[MACE-MPA-0 (machine-learned potential)] hexagonal VMoN2 (space group No. 187): formation energy from the elements = -0.67 eV atom⁻¹
[PBE+D3(BJ)] trigonal WMoS2Se2 (space group No. 156), (0001) plane strained biaxially by -3%: out-of-plane strain ε⊥ for the (0001) orientation = 1.114 %
[PET-OMAD-S (machine-learned potential)] orthorhombic ordered Sn0.125Si0.375Ge0.5 (space group No. 38): V/N = 22.9 Å³ per atom
[PET-OMat-S (machine-learned potential)] MgSnO2 (space group Pm): V/N = 17.1 Å³ per atom